Mo2Ta4ZrHfC6 (Pm, No. 6), +1.5% isotropic strain within the (010) plane; MACE-MPA-0 (machine-learned potential); cell volume per atom 12.7 Å³ per atom
RhCu (Pm-3m); PET-OMat-S (machine-learned potential) (remark: without LO-TO splitting); highest-frequency Γ mode without LO–TO splitting 232 cm⁻¹
Cs2BaZn2Te4 (C2/m); PBEsol+U (remark: doubtful); effective mass of electrons 0.44 m_0
GaCr2VO6 (R3, No. 146); MVS (remark: not the ground state); maximum spin magnetic moment on a single atom 3.020 Bohr magnetons
Rb2CaPbBr6 (Fm-3m); B3LYP; calculated energy band gap 5.00 eV
NiRhMo2 (Pmmn, No. 59); r²SCAN; unit cell dimension a 4.353 angstrom; cell length b 5.309 angstrom; c-axis length 4.760 angstrom; crystallographic density D_x 10.67 g/cc; average nearest-neighbor distance ⟨d_NN⟩ 2.632 angstrom; minimum first-shell distance around Rh 2.655 angstrom
ordered W0.25Mo0.75 (P2/m, No. 10), [001] axis strained uniaxially by -0.75%; r²SCAN; density of electronic states g(E) within roughly 0.2 eV on either side of the Fermi level 0.528 states/eV per atom; average v_F 7.579 10⁵ m/s; strain energy 1.053 meV atom⁻¹; uniaxial stress (tension positive) -2.733 GPa
WNbCN (P3m1, No. 156), P = 6 GPa; r²SCAN; unit cell dimension a 3.033 angstrom; c-axis length 10.66 angstrom; crystallographic density D_x 11.84 g/cc; average nearest-neighbor distance ⟨d_NN⟩ 2.163 angstrom; minimum first-shell distance around C 2.086 angstrom; first-shell C bond distance (max.) 2.291 angstrom
MoTl2Br5I (I4mm, No. 107); PBEsol; calculated energy band gap 0.00 eV
C6Br4S4 (P21/c, No. 14); r²SCAN+D3(BJ); minimum optical phonon frequency ω_min at the Γ point (imaginary modes negative) 12.86 cm⁻¹
SiCl3 (R-3), -2.4% biaxial strain in the (0001) plane, other dimensions held; HSE06+D3; calculated smallest direct gap 6.564 eV; direction-averaged hole mass m_h (harmonic mean) 2.573 m_0; strain energy 2.015 meV atom⁻¹; average in-plane stress (tensile positive) -0.387 GPa
Cd4SnS2Se3 (R-3m); PBEsol; density of electronic states g(E) within roughly 0.2 eV on either side of the Fermi level 0.127 states/eV per atom
Sb2Se2Te (R3m), +3.6% shear strain between [11-20] and [0001]; HSE06+D3; calculated energy band gap 0.64 eV
GaAlIn3PAs4 (C2, No. 5); AM05; calculated smallest direct gap 0.308 eV
UK2O4 (I4/mmm, No. 139), +1% isotropic strain within the (100) plane; r²SCAN; static dielectric constant 12.4
Co2Cu4Al (C2/m), -1% biaxial strain in the (001) plane; PBEsol; unit cell dimension a 10.39 angstrom; cell length b 2.563 angstrom; c-axis length 6.227 angstrom; crystallographic density D_x 8.460 g/cc; average nearest-neighbor distance ⟨d_NN⟩ 2.428 angstrom; minimum first-shell distance around Co 2.369 angstrom